{"compound": "β-Ga₂O₃", "system": "interstitial Li atom paired with Zn incorporated on the Ga sublattice (Liᵢ–Zn_Ga), most stable geometry for each charge state", "method": "r2SCAN", "remark": "not checked against measurements", "relaxation volume at charge +2, Fermi level at the top of the valence band [Å3]": 12.0, "ΔV_rel (q = +2, E_F = E_C) [Å3]": 26.4}
{"compound": "ZrSiO4", "space_group": "I41/amd", "system": "La on Zr's site next to interstitial H, in its lowest form at each charge", "method": "HSE06", "remark": "not checked against measurements", "relaxation volume at charge +2, Fermi level at the top of the valence band [Å3]": 20.0, "ΔV_rel (q = +2, E_F = E_C) [Å3]": 28.8}
{"compound": "4H-SiC", "space_group": "P63mc", "system": "F on C's site next to Ti on Si's site, in its lowest form at each charge", "method": "DD-r²SCAN", "remark": "not checked against measurements", "relaxation volume at charge +3, Fermi level at the top of the valence band [Å3]": 7.8, "ΔV_rel (q = +3, E_F = E_C) [Å3]": 9.3, "dΔE_f/dε for (001) in-plane biaxial strain (positive in tension), q = +3, ε_F = 0 at the VBM [meV/%]": -344, "minimum ∂E_form/∂ε over orientations, uniaxial tension along [100] with lateral relaxation, charge state +3, Fermi level at E_v [meV/%]": -146, "max ∂E_form/∂ε for [100] uniaxial stress, tension positive, maximum taken over orientations, charge state q = +3, ε_F = VBM [meV/%]": -123}
{"compound": "alpha-Al₂O₃", "system": "Zr incorporated on the Al sublattice paired with N incorporated on the O sublattice (Zr_Al–N_O), most stable geometry for each charge state", "method": "HSE06", "remark": "not checked against measurements", "relaxation volume at charge -1, Fermi level at the top of the valence band [Å3]": 15.0, "ΔV_rel (q = -1, E_F = E_C) [Å3]": 6.8}
{"compound": "zinc-blende GaAs", "space_group": "F-43m", "system": "Cu on Ga's site next to Se on As's site, in its lowest form at each charge", "method": "DD-r²SCAN", "relaxation volume at charge -1, Fermi level at the top of the valence band [Å3]": -3.3, "ΔV_rel (q = -1, E_F = E_C) [Å3]": -21.6, "dΔE_f/dε for (001) in-plane biaxial strain (positive in tension), q = -1, ε_F = 0 at the VBM [meV/%]": 18, "minimum ∂E_form/∂ε over orientations, uniaxial tension along [110] with lateral relaxation, charge state -1, Fermi level at E_v [meV/%]": 6, "max ∂E_form/∂ε for [110] uniaxial stress, tension positive, maximum taken over orientations, charge state q = -1, ε_F = VBM [meV/%]": 11}
{"compound": "β-Si₃N₄", "system": "interstitial H atom paired with Mg incorporated on the Si sublattice (Hᵢ–Mg_Si), most stable geometry for each charge state", "method": "HSE06", "remark": "not checked against measurements", "relaxation volume ΔV_rel of the 0 charge state [Å3]": 10.8}
{"compound": "CaF2", "space_group": "Fm-3m", "system": "Na on Ca's site next to interstitial F, in its lowest form at each charge", "method": "DD-r²SCAN", "remark": "not checked against measurements", "relaxation volume at charge +1, Fermi level at the top of the valence band [Å3]": 15.1, "ΔV_rel (q = +1, E_F = E_C) [Å3]": 26.5}
{"compound": "3C-GaP", "system": "Zn incorporated on the Ga sublattice paired with N incorporated on the P sublattice (Zn_Ga–N_P), most stable geometry for each charge state", "method": "HSE06", "remark": "not checked against measurements", "relaxation volume at charge -1, Fermi level at the top of the valence band [Å3]": -22.3, "ΔV_rel (q = -1, E_F = E_C) [Å3]": -19.2, "dΔE_f/dε for (001) in-plane biaxial strain (positive in tension), q = -1, ε_F = 0 at the VBM [meV/%]": 140, "minimum ∂E_form/∂ε over orientations, uniaxial tension along [110] with lateral relaxation, charge state -1, Fermi level at E_v [meV/%]": 64, "max ∂E_form/∂ε for [110] uniaxial stress, tension positive, maximum taken over orientations, charge state q = -1, ε_F = VBM [meV/%]": 73}
{"compound": "diamond-cubic Ge", "space_group": "Fd3̄m, #227", "system": "substitutional N dopant paired with a substitutional C dopant (N_Ge–C_Ge), most stable geometry for each charge state", "method": "r2SCAN", "relaxation volume at charge -1, Fermi level at the top of the valence band [Å3]": -35.9, "ΔV_rel (q = -1, E_F = E_C) [Å3]": -43.4, "dΔE_f/dε for (001) in-plane biaxial strain (positive in tension), q = -1, ε_F = 0 at the VBM [meV/%]": 210, "minimum ∂E_form/∂ε over orientations, uniaxial tension along [110] with lateral relaxation, charge state -1, Fermi level at E_v [meV/%]": 20, "max ∂E_form/∂ε for [110] uniaxial stress, tension positive, maximum taken over orientations, charge state q = -1, ε_F = VBM [meV/%]": 186}
{"compound": "ordered Hf₀.₅Zr₀.₅O₂", "space_group": "Pc, #7", "system": "Ta incorporated on the Hf sublattice paired with La incorporated on the Hf sublattice (Ta_Hf–La_Hf), ordered alloy, ground-state structure in each charge state", "method": "DD-r²SCAN", "remark": "not checked against measurements", "relaxation volume at charge -1, Fermi level at the top of the valence band [Å3]": 13.5, "ΔV_rel (q = -1, E_F = E_C) [Å3]": 11.4}
{"compound": "zinc-blende InP", "space_group": "F4̄3m, #216", "system": "interstitial Pd atom (Pdᵢ), in the lowest-energy configuration along its migration path", "method": "PBEsol", "remark": "the same calculation in r2SCAN missed its lab check", "relaxation volume ΔV_rel of the 0 charge state [Å3]": 7.3}
{"compound": "periclase (MgO)", "system": "Mg vacancy paired with Ca incorporated on the Mg sublattice (V_Mg–Ca_Mg), in the lowest-energy configuration along its migration path", "method": "PBEsol", "remark": "not checked against measurements", "relaxation volume at charge -2, Fermi level at the top of the valence band [Å3]": 13.0, "ΔV_rel (q = -2, E_F = E_C) [Å3]": -6.5}
{"compound": "wurtzite GaN", "space_group": "P63mc", "system": "Fe on Ga's site next to S on N's site, in its lowest form at each charge", "method": "r2SCAN", "remark": "not checked against measurements", "relaxation volume at charge +1, Fermi level at the top of the valence band [Å3]": 13.3, "ΔV_rel (q = +1, E_F = E_C) [Å3]": 19.0, "dΔE_f/dε for (001) in-plane biaxial strain (positive in tension), q = +1, ε_F = 0 at the VBM [meV/%]": -301, "first derivative of the defect formation energy with respect to tensile strain, [100] uniaxial stress, q = +1, Fermi level pinned at the top of the valence band [meV/%]": -102}
{"compound": "BN", "space_group": "F4̄3m, #216", "system": "interstitial Ge atom (Geᵢ), in the lowest-energy configuration along its migration path", "method": "HSE06", "remark": "not checked against measurements", "relaxation volume ΔV_rel of the 0 charge state [Å3]": 20.9}
{"compound": "monoclinic HfO₂", "space_group": "P2₁/c, #14", "system": "Ta incorporated on the Hf sublattice paired with N incorporated on the O sublattice (Ta_Hf–N_O), most stable geometry for each charge state", "method": "DD-r²SCAN", "remark": "not checked against measurements", "relaxation volume at charge -1, Fermi level at the top of the valence band [Å3]": 1.8, "ΔV_rel (q = -1, E_F = E_C) [Å3]": 0.5}
{"compound": "Cu2O", "space_group": "Pn-3m", "system": "Zn on Cu's site next to interstitial H, in its lowest form at each charge", "method": "r2SCAN", "remark": "not checked against measurements", "relaxation volume ΔV_rel of the 0 charge state [Å3]": 3.4, "minimum dE_f/dε over defect orientations for biaxial tensile strain in the (001) plane, charge state 0 [meV/%]": -29, "biaxial strain coefficient of the defect formation energy ((001) plane, tensile positive), highest value over all orientations, charge state 0 [meV/%]": 38, "strain sensitivity of the defect formation energy under [110] uniaxial tensile stress, signed minimum over orientations (q = 0) [meV/%]": -8, "dE_f/dε for uniaxial stress ∥ [110] (ε > 0 in tension, q = 0, max. over orientations) [meV/%]": 14}